DFT results

a monoclinic Al5Co4Si(0 1 0) slab (C2/m, no. 12) (4.0 Å slab) was studied in r2SCAN-L, where its work function equals 4.5 eV.
Within DFT (PBEsol), the (110) surface of Sc5IrNi4 (P4/mmm) (8.8 Å film) is found to have a work function of 3.7 eV.
Within DFT (PBEsol), a tetragonal HfNiSi2Ti(1 0 0) slab (I-4m2, no. 119) (5.7 Å slab) is found to have a work function of 4.1 eV.
Within DFT (r2SCAN), a (110) slab of Co2Ni2Pt (thickness ≈ 7 Å, indices referred to the ordered cell) is found to have a work function of 4.9 eV.